Compound; Case; Method; Remark; Surface-normal component of the infrared intensity per cell [km/mol]
hydroxyl-terminated hexagonal La2O3(0001) with a surface OH density of 10.0 nm⁻²; "band of the bend of OH bonded to three La (mixed with the bend of OH bonded to Hf and two La; the 2nd highest in wavenumber of 3 such; 2 modes per cell) at the reacting site after the step O-H* + HfCl4 → O-HfCl3* + HCl, in-plane cell area of 1.2 nm²"; r²SCAN+rVV10; "not checked against measurements; one of several forms of this termination; the product may have lower forms"; 0.6
β-phase Si3N4 (0001) surface with areal densities of 6.0 NH2/nm² and 6.0 NH/nm²; "band of the twist of NH2 bonded to Hf and Si (mixed with the rock of NH2 bonded to Hf and Si; the lower in wavenumber of 2 such; 2 modes per cell) at the reacting site after the step N-HfCl3* + N2H4 → N-HfCl2(NHNH2)* + HCl (earlier: HfCl4 binds at N-H and loses Cl as HCl), in-plane cell area of 1.5 nm²"; PBEsol; "not checked against measurements; the product may have lower forms"; 1.7
(101)-oriented alpha-cristobalite SiO2 with 4.9 Q3 Si-OH surface sites per nm²; band of the antisymmetric deformation of CH3 bonded to N (8 modes per cell) at the reacting site after the step Hf-O-H* + SiH(NMe2)3 → Hf-O-SiH(NMe2)2* + HNMe2 (earlier: HfCl4 binds at O-H and loses Cl as HCl, then H2O replaces the grafted group's Cl with OH, releasing HCl (three times)), in-plane cell area of 1.6 nm²; PBEsol; "not checked against measurements; the product may have lower forms"; 22
bare (0001)-oriented Ru; "band of the skeletal bend at N bonded to two C, Ru and Ta (mixed with the skeletal bend at Ta bonded to four N and three Ru; the lower in wavenumber of 2 such; 3 modes per cell) at the reacting site after the step Ta(NMe2)5 → Ta(NMe2)4* + NMe2*, in-plane cell area of 1.0 nm²"; r²SCAN+rVV10; "not checked against measurements; the product may have lower forms"; 5.1
amorphous HfO2 with a surface OH density of 6.7 nm⁻²; band of the antisymmetric Hf-O stretch of OH bonded to two Hf (one mode per cell) at the reacting site after the step O-H* + HfCl4 → O-HfCl3* + HCl, in-plane cell area of 1.2 nm²; rev-vdW-DF2; "not checked against measurements; one small patch, and a learned potential made the glass; the product may have lower forms"; 39
bare (110)-oriented Mo; band of the antisymmetric C-H stretch of CH2 bonded to C and three Mo (one mode per cell) at the reacting site before the step Et* → CH2=CH2* + H* (earlier: Et is adsorbed alone), in-plane cell area of 1.1 nm²; rev-vdW-DF2; not checked against measurements; 0.0
otherwise H-covered Si(110); band of the umbrella of GeH3 bonded to Si (2 modes per cell) at the reacting site after the step Ge2H6(g) → GeH3* + GeH3* (at two top atoms that face each other across a trough (bare Si and bare Si)), 1.3 nm² cell; rev-vdW-DF2; "not checked against measurements; the product may have lower forms"; 140
hydroxylated (0001) surface of α-Al2O3 at a bridging OH coverage of 15.3 nm⁻²; band of the symmetric C-H stretch of CH3 bonded to Si (3 modes per cell) at the reacting site before the step O-SiMe3* + TiCl4 → O-TiCl3* + SiMe3Cl (earlier: SiMe3(NMe2) binds at O-H and loses NMe2 as HNMe2), in-plane cell area of 1.4 nm²; rev-vdW-DF2; not checked against measurements; 2.0